{"compound": "Al2O3/Al0.25Ga0.75N(0001) interface with a nearby nitrogen vacancy", "system": "interface 1: Al2O3 on the (0001) Ga-terminated face of Al0.25Ga0.75N, site 1.5 Å into the Al0.25Ga0.75N, 1 Al + 3 Ga bonded", "method": "HISS", "remark": "one site in one model; a metastable level in HSE06; the defect moves or rebonds away from this site; not converged with the cell's size; the same calculation in HSE06 missed its lab check", "defect transition level (+3/+2) above E_V of Al0.25Ga0.75N [eV]": 2.12, "defect transition level (+2/+1) above E_V of Al0.25Ga0.75N [eV]": 2.05}
{"compound": "the reaction CH3CHO* → CH3CO* + H* on Al/Rh-terminated RhAl(110)", "method": "r²SCAN+rVV10//rev-vdW-DF2", "remark": "the same calculation in rev-vdW-DF2 missed its lab check", "forward activation barrier from the adsorbed reactant [eV]": 0.42, "saddle-point energy with respect to the gaseous reactant [eV]": -0.78}